Calculated properties

rev-vdW-DF2 run on δ-Ni₂Si(100) (axes b < a < c), Ni-terminated: cyclo[CH(SiH)CHCHCHCH]* → cyclo[CH(Si)CHCHCHCH]* + H* (remark: this method missed its lab check) finished: Ea from the adsorbed reactant = 0.05 eV